First-principles data

LDA+SOC run on InHg (space group R-3m), +1.2% biaxial strain in the (0001) plane finished: density of states N(E) averaged over approximately E_F ± 0.2 eV = 0.447 states/eV per atom, Fermi velocity averaged over the Fermi surface = 11.99 10⁵ m/s
DFT (PBE) run on Sn2Ni5Pd (space group Pmm2) finished: maximum first-shell Ni–neighbour separation r_max = 2.895 Å